Simulation summary

CoSnF7 [Cmcm, no. 63]
functional: r2SCAN+U
calculated least direct gap: 2.68 eV

rubidium auride [Pm-3m, no. 221]
functional: HSE06
calculated least direct gap: 1.81 eV

Rb2LiAs7 [Cm]
functional: HSEsol
calculated least direct gap: 2.51 eV
density: 3.14 g/cm³
energy above competing phases: 18 meV/atom

AgZnVO4 [Cc, no. 9]
functional: r2SCAN
calculated least direct gap: 2.72 eV

PbHgF8 [C2/m, no. 12]
functional: HSE06
calculated least direct gap: 3.95 eV

LiHB2O4 [P1, no. 1]
functional: r2SCAN0
calculated least direct gap: 10.58 eV
density: 2.78 g/cm³
energy above competing phases: 49 meV/atom

BaCa2Br6 [P21/c]
functional: HSE06
calculated least direct gap: 5.50 eV

zinc cyanamide [R-3m, no. 166]
functional: HSE06
calculated least direct gap: 4.72 eV
density: 4.07 g/cm³
energy above competing phases: 83 meV/atom

half-Heusler TiNiPb
functional: r2SCAN
calculated least direct gap: 1.23 eV

potassium tetrafluoroargentate(III) [P4/mmm, no. 123]
functional: PBE
calculated least direct gap: 1.50 eV

KNd(SO4)2 [P-1, no. 2]
functional: r2SCAN+rVV10
remark: 4f levels left out
calculated least direct gap: 6.37 eV

Li3V5O8 [R-3m, no. 166]
functional: r2SCAN+U
calculated least direct gap: 0.40 eV

PI5Cl3 [P-1, no. 2]
functional: HSE06
calculated least direct gap: 2.19 eV

LiInRh4O8 [F-43m]
functional: r2SCAN
calculated least direct gap: 0.94 eV

cubic CsFeO2
functional: HSE06
calculated least direct gap: 5.08 eV
density: 4.73 g/cm³

Li2MnCl4 [Imma]
functional: r2SCAN+U+rVV10
calculated least direct gap: 4.33 eV

copper(I) perrhenate [P-1, no. 2], spin-unpolarized
functional: r2SCAN
calculated least direct gap: 1.81 eV

thallium bromide [F-43m, no. 216]
functional: HSE06
calculated least direct gap: 3.73 eV
lab value: TlBr (CsCl structure, Pm-3m): smallest direct gap 3.02 eV (4.2 K, X6+ to X6-)

RbGe3AsS5 [C2, no. 5]
functional: HSE06
calculated least direct gap: 2.02 eV

C8N4S8 [P-1, no. 2]
functional: r2SCAN+D4
calculated least direct gap: 1.42 eV

K2NaIF2 [P4/mmm, no. 123]
functional: r2SCAN
calculated least direct gap: 4.98 eV

V9O8Cl2 [R-3m]
functional: r2SCAN+rVV10
calculated least direct gap: 1.90 eV

HfSiO4 [I41/amd]
functional: r2SCAN
calculated least direct gap: 6.36 eV

Ba3SrHfSb2Se3 [R3m, no. 160]
functional: HSE06
calculated least direct gap: 0.98 eV
density: 5.73 g/cm³
energy above competing phases: 27 meV/atom

Cs2TlScF6 [R3, no. 146]
functional: HSE06
calculated least direct gap: 6.87 eV

CsLuMo2O8 [P-3m1, no. 164]
functional: HSE06
calculated least direct gap: 5.73 eV
density: 4.04 g/cm³

Ba3BeS4 [I-43m]
functional: HSE06
calculated least direct gap: 3.22 eV

Ag2AuCl4 [Cmmm, no. 65]
functional: HSE06
calculated least direct gap: 1.05 eV

In2ThF6 [P-62m]
functional: HSE06
calculated least direct gap: 3.09 eV
density: 5.97 g/cm³
energy above competing phases: 82 meV/atom

CaTiO3 [R-3]
functional: r2SCAN+U
calculated least direct gap: 4.26 eV
lab value: CaTiO3 (orthorhombic perovskite, Pnma): smallest direct gap 3.5 eV (Gamma-Gamma, approximate)

Na3LaBr6 [P2_1/c, no. 14]
functional: HSE06
calculated least direct gap: 4.12 eV

chromium(III) arsenite [R-3, no. 148]
functional: r2SCAN+U
calculated least direct gap: 3.12 eV